With r²SCAN+rVV10, we obtain for the La1 O1 P1 Zn1 (1 0 2) surface in P4/nmm an ionization potential of 3.92 eV.
Calculations on the (011) surface of Ga3BO6 in Pnma with r2SCAN yield an ionization potential of 7.29 eV.
With r2SCAN, we obtain for the (110) surface of Rb2Zn3O4 in C2/c an ionization potential of 2.84 eV.
With r2SCAN, we obtain for the Cl1 S4 Sb3 (1 0 0) surface in C2/m an ionization potential of 6.51 eV.
With r2SCAN, we obtain for the Na2 O11 Sb4 (01-12) surface in R-3c an ionization potential of 6.46 eV.
With r²SCAN+rVV10, we obtain for the (001) surface of Hf2ZrN4 in Pnma an ionization potential of 5.37 eV.
With r²SCAN+rVV10, we obtain for the Cl2 O5 Sb4 (1 0 0) surface in P21/c an ionization potential of 6.83 eV.
With r2SCAN, we obtain for the Cd1 Hg2 S3 (0 1 0) surface in Imm2 an ionization potential of 6.04 eV.
Calculations on the (100) surface of BaY2MgO5 in Pnma with r2SCAN yield an ionization potential of 4.76 eV.
Calculations on the inverse spinel magnesium indate (1 1 0) surface in Imma with r²SCAN+rVV10 yield an ionization potential of 5.67 eV.
With r²SCAN+U, we obtain for the Ge1 Ni1 O6 Te1 (0001) surface in P312 an ionization potential of 7.23 eV.
With r2SCAN, we obtain for the δ-strontium metasilicate (0 0 1) surface an ionization potential of 5.54 eV.
Calculations on the O6 Si2 Ti1 (1 1 0) surface in C2/c with r2SCAN yield an ionization potential of 7.76 eV.
Calculations on the Ni3 O8 Zn2 (1 0 0) surface in C2/m (spin polarization neglected) with r²SCAN+U yield an ionization potential of 6.90 eV.
Calculations on the Cu1 K1 Se4 Tb2 (1 3 0) surface in Cmcm with r2SCAN (remark: 4f levels left out) yield an ionization potential of 4.56 eV.
Calculations on the (010) surface of Ag3AsS4 in Pmn21 with r²SCAN+rVV10 yield an ionization potential of 5.67 eV.
With r2SCAN, we obtain for the (11-20) surface of wurtzite ZnSe in P63mc an ionization potential of 6.00 eV. Experiment gives ZnSe (F-43m) an ionisation energy of 6.82 eV (vacuum-cleaved surface).
Calculations on the Be1 Hg1 Te2 (1 0 2) surface in I-42d with r2SCAN yield an ionization potential of 5.36 eV.
Calculations on the P2 Rb4 Se9 (0 1 0) surface in C2/c with r²SCAN+rVV10 yield an ionization potential of 4.55 eV.
With r²SCAN+rVV10, we obtain for the Ag1 Ga1 Hg2 Te4 (0 0 1) surface in I-42m an ionization potential of 5.25 eV.
Calculations on the (10-11) surface of AgAsS2 in R-3 with r²SCAN+rVV10 yield an ionization potential of 5.28 eV.
Calculations on the Cs1 Mn1 Se3 Sm1 (0 1 0) surface in Cmcm with r²SCAN+rVV10 (remark: 4f levels left out) yield an ionization potential of 3.09 eV.
Calculations on the As2 Cd2 I1 Sb1 (1 1 0) surface in C2/c with r²SCAN+rVV10 yield an ionization potential of 5.13 eV.
Calculations on the La1 S2 Tl1 (0001) surface in R-3m with r²SCAN+rVV10 yield an ionization potential of 4.83 eV.
With r2SCAN, we obtain for the cubic perovskite lead hafnium oxide (1 0 0) surface an ionization potential of 5.48 eV.
With r²SCAN+U+rVV10, we obtain for the (001) surface of CuMnCl3 in C2/m an ionization potential of 5.87 eV.
With r²SCAN+rVV10, we obtain for the silicon monotelluride (0 1 0) surface in Cmc21 an ionization potential of 4.70 eV.
With r2SCAN, we obtain for the (010) surface of SrAg2GeTe4 in I222 an ionization potential of 5.15 eV.
Calculations on the (010) surface of Cu2ZnSnSe2S2 in Pmn21 with r2SCAN yield an ionization potential of 5.03 eV.
Calculations on the Ge5 Te6 (0 1 0) surface in C2/m with r2SCAN yield an ionization potential of 4.62 eV.
Calculations on the (1 0 0) surface of kyawthuite (bismuth antimonate) with r2SCAN yield an ionization potential of 5.62 eV.
Calculations on the Al2 Bi1 Nd1 O6 (1 3 0) surface in Imm2 with r²SCAN+rVV10 (remark: 4f levels left out) yield an ionization potential of 6.05 eV.